Crystal	System	Theory	Remark	WF [eV]
C (carbon)	ultrathin sheet	MS2	doubtful	4.03
ScSbSe2Te	ultrathin sheet, two layers, parallel, Te over a deeper Se	PBE+D3(BJ)	doubtful	3.83
NbS2 (niobium(IV) sulfide)	ultrathin sheet, two layers, parallel, S over a deeper S	PBE	-	5.49
ZrSeTe	ultrathin sheet, two layers, parallel, Se over Zr	LDA	doubtful	5.12
In2Te3 (indium sesquitelluride)	ultrathin sheet, two layers, parallel, Te over a deeper Te	PBE+D3(BJ)	-	5.19
GeBi2Te4	ultrathin sheet, two layers, turned 180°, Te over Te	rev-vdW-DF2	doubtful	4.44
PbGeSe2Te	ultrathin sheet, two layers, turned 180°, Se over Te	rVV10	doubtful	5.83
PtTe	ultrathin sheet	rev-vdW-DF2	-	4.89